monoclinic InAlGa2O6 (Cm, #8) by GGA-PBE => formation energy per atom -2.01 eV/atom
hexagonal TaNbS4 (P63/mmc, #194) by LDA => formation energy per atom -1.22 eV/atom